DFT results

- an O vacancy with added NH near the interface of Al2O3 on Al0.25Ga0.75N(0001), 0.8 Å into the amorphous Al2O3 from interface 1, the Ga face, (0001), of Al0.25Ga0.75N against Al2O3: HISS (remark: one site in one model; a nearby site is lower; a lower state of another sort isn't counted; a lower structure may be missing; not checked against measurements) binding energy of NH at the defect relative to a free NH radical (positive if bound), same charge +2 before and after 2.33 eV, Eb(NH) relative to the isolated NH radical, Eb > 0 if bound, EF = EV of Al0.25Ga0.75N 2.33 eV, NH-radical binding energy, positive if bound, Fermi level at the gap center of Al0.25Ga0.75N 4.93 eV
- an O vacancy with added NH near the interface of orthorhombic HfO2(100) on amorphous SiO2, 0.7 Å into the orthorhombic HfO2 from interface 1: DFT (r2SCAN) (remark: one site in one model; a lower state of another sort isn't counted; the passivant doesn't stay bonded at the defect; its depth differs with its charge; not checked against measurements) binding energy of NH at the defect relative to a free NH radical (positive if bound), same charge +2 before and after 2.15 eV